r²SCAN run on CaAgAu4In2 intermetallic (space group R-3m) finished: imaginary part of the interband dielectric function at 3 eV = 7.0, imaginary part of the interband dielectric function at 5 eV = 4.9
r²SCAN run on ruthenium aluminum antimonide (Ru2AlSb) (space group Fm-3m) finished: imaginary part of the interband dielectric function at 0.5 eV = 70, imaginary part of the interband dielectric function at 0.75 eV = 26, imaginary part of the interband dielectric function at 1 eV = 20, imaginary part of the interband dielectric function at 1.25 eV = 19, imaginary part of the interband dielectric function at 1.5 eV = 16, imaginary part of the interband dielectric function at 2 eV = 15
r²SCAN run on lanthanum scandium selenide (LaScSe2) (space group R-3m) finished: imaginary part of the interband dielectric function at 3 eV = 1.5, imaginary part of the interband dielectric function at 5 eV = 8.2
r²SCAN run on NiZnGa2 intermetallic (space group Cmcm) finished: imaginary part of the interband dielectric function at 0.5 eV = 40, imaginary part of the interband dielectric function at 0.75 eV = 27, imaginary part of the interband dielectric function at 1 eV = 32, imaginary part of the interband dielectric function at 1.25 eV = 31, imaginary part of the interband dielectric function at 1.5 eV = 29, imaginary part of the interband dielectric function at 2 eV = 28
r²SCAN run on Ba2RhIn intermetallic (space group Amm2) finished: imaginary part of the interband dielectric function at 3 eV = 7.8, imaginary part of the interband dielectric function at 5 eV = 2.7
r²SCAN run on VFeCo intermetallic (space group I4mm) finished: imaginary part of the interband dielectric function at 3 eV = 28, imaginary part of the interband dielectric function at 5 eV = 7.3
r2SCAN+rVV10 run on strontium calcium tin nitride (SrCa2SnN) (space group P4/mmm) finished: imaginary part of the interband dielectric function at 3 eV = 5.5, imaginary part of the interband dielectric function at 5 eV = 5.4
r²SCAN run on Sr2Au6ZnAl intermetallic (space group C2/m) finished: imaginary part of the interband dielectric function at 3 eV = 5.3, imaginary part of the interband dielectric function at 5 eV = 4.3
r²SCAN run on potassium sodium magnesium fluoride (K2NaMgF6) (space group Fm-3m) finished: imaginary part of the interband dielectric function at 3 eV = 0.00, imaginary part of the interband dielectric function at 5 eV = 0.00
r²SCAN run on TaW2Mo8 intermetallic (space group C2/m) finished: imaginary part of the interband dielectric function at 3 eV = 24, imaginary part of the interband dielectric function at 5 eV = 23
r²SCAN run on Pd2ZrSi (space group Cmcm) finished: imaginary part of the interband dielectric function at 0.5 eV = 38, imaginary part of the interband dielectric function at 0.75 eV = 28, imaginary part of the interband dielectric function at 1 eV = 20, imaginary part of the interband dielectric function at 1.25 eV = 23, imaginary part of the interband dielectric function at 1.5 eV = 27, imaginary part of the interband dielectric function at 2 eV = 21
r2SCAN+rVV10 run on Bi2SbTe (space group R-3m) finished: imaginary part of the interband dielectric function at 0.5 eV = 107, imaginary part of the interband dielectric function at 0.75 eV = 19, imaginary part of the interband dielectric function at 1 eV = 43, imaginary part of the interband dielectric function at 1.25 eV = 49, imaginary part of the interband dielectric function at 1.5 eV = 33, imaginary part of the interband dielectric function at 2 eV = 13